Formula & System & Theory & Remark & Surface stress along the cell's 5.81 Å edge (positive if tensile) [N/m] & Surface stress perpendicular to the cell's 5.81 Å edge (positive if tensile) [N/m] & Magnitude of the shear surface stress along the cell's 5.81 Å edge [N/m] \\
\hline
unsupported monoclinic θ-Al$_{2}$O$_{3}$(001) film (C2/m, 6 cation layers) & indexed on a 11.8 × 2.9 × 5.6 Å cell, 2×1 cell, with 1 × (O replaced by 2 F) on each face per 34 Å² cell & r2SCAN+rVV10 & not checked against measurements & 4.43 & -0.95 & 0.07 \\